Calculated properties

Crystal	Space group	System	Theory	Remark	ΔE_sub [eV]
trigonal SiGe	P3m1	In_Si, on 1 of 18 sublattice sites	PET-OMat-S (machine-learned potential)	-	0.76
monoclinic AlGa2In2Sb5	C2	Cd_Ga (site 2 of 2), on 1 of 6 sublattice sites	DFT (LDA)	doubtful: it includes the strain energy of another functional's geometry	0.57
trigonal MoTaS2Se2	P3m1	Cl_S (next to 3 Mo), biaxial ε_∥ = -1.5% on (0001), doping level 1/8	PBE+D3(BJ)	-	0.60
GaSc3O6	R-3	Zr substituting for Sc (site 1 of 2), 1 in 12	r2SCAN+rVV10	doubtful: it includes the strain energy of another functional's geometry	2.18
monoclinic SnSi2	Cm	In_Sn (site 3 of 4), on 1 of 12 sublattice sites	SevenNet-l3i5 (machine-learned potential)	-	0.15
trigonal GeC	P3m1	B_C (site 4 of 5), on 1 of 20 sublattice sites	SevenNet-l3i5 (machine-learned potential)	-	0.21
rhombohedral AlGaO3	R32	Ce_Al, on 1 of 8 sublattice sites	MACE-MPA-0 (machine-learned potential)	-	1.04
MoPO5	P4/n	Sn substituting for P, 1 in 4	revPBE	doubtful: it includes the strain energy of another functional's geometry	3.37
hexagonal NbTa2N3	P-62c	Hf_Ta (6-fold site), on 1 of 12 sublattice sites	PET-OMat-S (machine-learned potential)	-	-1.19
BaPbTi2O6	I4mm	In substituting for Ti, 1 in 6	DFT-r2SCAN	doubtful: it includes the strain energy of another functional's geometry	6.74
cubic HfTe2	Fd-3m	In_Hf, on 1 of 16 sublattice sites	DFT-PBEsol	doubtful	2.37
GeC7	P-43m	B substituting for Ge, 1 in 8	DFT-PBE	-	-4.35
inverse spinel Fe2MgO4	Imma	Zn_Mg, on 1 of 4 sublattice sites	DFT-PBEsol	-	2.44
tetragonal CdKSb	P4/nmm	Te_Sb, on 1 of 8 sublattice sites	DFT (LDA)	doubtful	-0.46
monoclinic Au4Ti	C2/m	Ag_Au, on 1 of 24 sublattice sites	DFT-PBE	doubtful: it includes the strain energy of another functional's geometry	0.23
orthorhombic AlTaB4	Pmmm	Ga_Al, on 1 of 4 sublattice sites	DFT-PBE	-	1.85
Ta2W2CN3	P3m1	Se substituting for N (next to 6 W), 1 in 12	DFT-PBE	doubtful: it includes the strain energy of another functional's geometry	4.56
trigonal Rh3Si2	P-3m1	Pt_Rh (12-fold site), on 1 of 18 sublattice sites	DFT-r2SCAN	-	0.22
W2S3Se	P3m1	P substituting for S (site 3 of 3), 1 in 12	PET-OMat-S+D3(BJ) (machine-learned potential)	-	1.43
trigonal In3P2As	P3m1	Ru_In (next to 1 As and 3 P), on 1 of 12 sublattice sites	PET-OMat-S+D3(BJ) (machine-learned potential)	-	1.66
trigonal TiSiC2	P3m1	P_C (site 2 of 8), on 1 of 24 sublattice sites	DFT (LDA)	doubtful: it includes the strain energy of another functional's geometry	0.01
trigonal GeBi2Sb2Te7	P3m1	Zn_Sb (site 2 of 2), on 1 of 6 sublattice sites	rev-vdW-DF2	-	0.34
trigonal AlInSb2	P3m1	Si_Al, biaxial ε_∥ = -1.2% on (0001), doping level 1/9	PBE+D3(BJ)	doubtful: it includes the strain energy of another functional's geometry	1.28
rhombohedral TiBaO3	-	N_O, on 1 of 21 sublattice sites	SevenNet-l3i5+D3(BJ) (machine-learned potential)	-	4.88
tetragonal Al6WTi	P4/mmm	Mo_W, on 1 of 4 sublattice sites	MACE-MPA-0 (machine-learned potential)	-	-0.55
hexagonal BeF2	P6222	Sb_Be, on 1 of 9 sublattice sites	PET-OMat-S (machine-learned potential)	-	5.33
orthorhombic BP	Imm2	Sn_P, biaxial ε_∥ = -1.2% on (110), doping level 1/16	DFT-PBEsol	doubtful	3.58
rhombohedral ZnMg3O4	R-3m	H_O (next to 6 Mg), on 1 of 36 sublattice sites	DFT-PBE	-	6.28
monoclinic SnGe2Si3N8	C2	Ga_Si (site 1 of 2), on 1 of 6 sublattice sites	DFT-PBEsol	-	3.12
monoclinic Li6Cl5Br	P2/m	Te_Cl (site 2 of 3), on 1 of 10 sublattice sites	SevenNet-l3i5+D3(BJ) (machine-learned potential)	-	4.11
trigonal SnSi5Ge6	P3m1	Bi_Sn, on 1 of 4 sublattice sites	DFT-PBEsol	-	0.86
La3Al11	C2/m	Sn substituting for Al (12-fold site), 1 in 22	DFT-r2SCAN	-	0.14